crystal; space group; system; theory; remark; result
gas-phase dissociative ionization e⁻ + PGMEA → CH3CHOC(O)CH3 + CH2OMe⁺ + 2 e⁻; -; parent molecule: 1-methoxy-2-propyl acetate; B2GP-PLYP-D3(BJ)//ωB97X-D3(BJ); this method's mean absolute error is over its lab check's limit; thermochemical threshold energy at 0 K 10.44 eV
HfO2 (hafnium oxide); P4_2/nmc, no. 137; lanthanum incorporated on the hafnium sublattice (La(Hf)); DD-RSH-CAM; this charge state isn't settled; "distance from the La atom to its nearest neighbour, O (charge +1) 2.31 Å; displacement of the La atom from the lattice site (charge +1) 0.04 Å; distance from the La atom to its nearest neighbour, O (charge -1) 2.34 Å; displacement of the La atom from the lattice site (charge -1) 0.02 Å; distance from the La atom to its nearest neighbour, O (charge -2) 2.35 Å; displacement of the La atom from the lattice site (charge -2) 0.07 Å"
HF-adsorbed fluorinated β-Ga2O3(010) (2.9 HF nm⁻², rearranged termination with terminal and bridging F); -; 1.37 nm² cell; r²SCAN+rVV10; a rebuilt layer, which a real surface needn't reach; "mean Bader charge (added F bonded to 1 Ga) -0.74 e; mean F-Ga bond length (added F bonded to 1 Ga) 1.761 Å"
(101) surface of α-cristobalite SiO2 with a single-silanol density of 4.9 nm⁻²; -; "Cl atom (in AlCl3HHfO2; bonded to Hf; accepting 2 H bonds from O) of the adsorbed product of the step Al-O-H* + HfCl4 → Al-O-HfCl3* + HCl (earlier: AlMe3 monomer binds at O-H and loses Me as CH4, then H2O replaces the grafted group's Me with OH, releasing CH4 (twice)), coverage 0.61 per nm²"; r²SCAN+rVV10; the product may have lower forms; "bond length Cl-Hf 2.52 Å; shortest hydrogen-bond length from H to its acceptor (accepted from O) 2.05 Å; height above the adsorbate-free surface's top heavy atom 1.7 Å"